Computed values

Compound	Space group	Functional	Static dielectric constant
MgZrF6	Fm-3m	DFT (PBE)	5.6
caesium sulphide	Fm$\bar{3}$m	DFT (PBE)	7.6